Simulation summary

## Ca5V4O9 (C2/m)
PBEsol results
density: 4.40 g/cm³

## RbNbO3 (P4bm)
r²SCAN+rVV10 results
calculated band gap: 2.35 eV

## RbAu3S2 (P-3m1)
HSE06 results
calculated band gap: 2.36 eV

## Rb2MgCdBr6 (P4/m), gap: HSE06
the Bethe-Salpeter equation (on r²SCAN's bands, from HSE06's gap) results
photon energy of the first bright exciton (counted from HSE06's gap): 3.03 eV

## Cs2MgGeS4 (C2)
PBE results
magnetic moment: 0.00 μB per atom

## Mg3ZrCu2 (P4/nmm)
r2SCAN results
magnetic moment: 0.00 μB per atom

## Mn2F5 (P21)
r²SCAN+U results
volume: 12.4 Å³ per atom

## Cd2OS (C222)
HSE06 results
calculated least direct gap: 1.23 eV
density: 5.57 g/cm³
energy above competing phases: 56 meV/atom

## TiFeOsSi (F-43m)
HSE06 results
calculated band gap: 1.44 eV

## Zr3Te2S2Cl4 (P2)
HSEsol results
formation energy: -1.64 eV per atom

## CsCo2NbO6 (P312)
a learned potential, on a structure that the potential relaxed and DFT didn't results
volume by a learned potential, on a structure that it relaxed and DFT didn't: 15.21 Å³ per atom
formation energy by a learned potential, on a structure that it relaxed and DFT didn't: -1.947 eV per atom
energy above rivals by a learned potential, on a structure that it relaxed and DFT didn't: 80 meV per atom

## CsFeTiO4 (P321), transition: Néel
r²SCAN+U fit to orders, Monte Carlo results
Néel temperature by the fit to orders: 421 K